| Compound | Symmetry | Method | Result |
|---|---|---|---|
| C₄CaLa | C2/m, no. 12 | r²SCAN | principal EFG component Vzz at the Ca site -4.96 ×10²¹ V/m²; electric field gradient asymmetry η at the calcium nucleus 0.05; Ca NQCC (absolute value) 4.89 MHz; max. NQR freq. (Ca) 1.05 MHz; principal EFG component Vzz at the La site -13.1 ×10²¹ V/m²; electric field gradient asymmetry η at the lanthanum nucleus 0.01 |
| Cl₇Cu₂K₂ | P-1, no. 2 | r2SCAN+rVV10 | principal EFG component Vzz at the K site -1.41 ×10²¹ V/m²; electric field gradient asymmetry η at the potassium nucleus 0.53; K NQCC (absolute value) 2.06 MHz; max. NQR freq. (K) 1.08 MHz; principal EFG component Vzz at the Cu site -12.5 ×10²¹ V/m²; electric field gradient asymmetry η at the copper nucleus 0.02 |
| Cm₂Rh₃Cu | R-3m, no. 166 | r²SCAN | principal EFG component Vzz at the Rh site -8.80 ×10²¹ V/m²; electric field gradient asymmetry η at the rhodium nucleus 0.48; principal EFG component Vzz at the Cu site -4.41 ×10²¹ V/m²; electric field gradient asymmetry η at the copper nucleus 0.00; Cu NQCC (absolute value) 23.5 MHz; max. NQR freq. (Cu) 11.7 MHz |
| C₃OS₃Sc₈ | R-3m, no. 166 | r²SCAN | principal EFG component Vzz at the C site -0.31 ×10²¹ V/m²; electric field gradient asymmetry η at the carbon nucleus 0.95; principal EFG component Vzz at the O site -0.43 ×10²¹ V/m²; electric field gradient asymmetry η at the oxygen nucleus 0.00; O NQCC (absolute value) 0.269 MHz; max. NQR freq. (O) 0.081 MHz |
| As₂YZr | P4/mmm, no. 123 | r²SCAN | principal EFG component Vzz at the Y site 0.46 ×10²¹ V/m²; electric field gradient asymmetry η at the yttrium nucleus 0.00; principal EFG component Vzz at the Zr site -1.47 ×10²¹ V/m²; electric field gradient asymmetry η at the zirconium nucleus 0.00; Zr NQCC (absolute value) 6.26 MHz; max. NQR freq. (Zr) 1.88 MHz |
| GaIn₈Pd₃ | Pm-3m, no. 221 | r²SCAN | principal EFG component Vzz at the In site 3.82 ×10²¹ V/m²; electric field gradient asymmetry η at the indium nucleus 0.00; In NQCC (absolute value) 71.3 MHz; max. NQR freq. (In) 11.9 MHz; principal EFG component Vzz at the Ga site 0.00 ×10²¹ V/m² |
| Cl₄SSm₂ | C2/c, no. 15 | r²SCAN | principal EFG component Vzz at the S site 1.79 ×10²¹ V/m²; electric field gradient asymmetry η at the sulfur nucleus 0.49; S NQCC (absolute value) 3.01 MHz; max. NQR freq. (S) 1.56 MHz |
| GeLi₂PbS₂Se₂ | C2, no. 5 | r²SCAN | principal EFG component Vzz at the Ge site 0.095 ×10²¹ V/m²; electric field gradient asymmetry η at the germanium nucleus 0.42; Ge NQCC (absolute value) 0.448 MHz; max. NQR freq. (Ge) 0.074 MHz; principal EFG component Vzz at the Se site 31.1 ×10²¹ V/m²; electric field gradient asymmetry η at the selenium nucleus 0.54 |